rhombohedral CaYIr₃Rh (space group R3m)
functional: DFT (LDA)
remark: doubtful: it includes the strain energy of another functional's geometry
energy of mixing from CaYIr4 and CaYRh4 in the F-43m structure: -8.219 meV/atom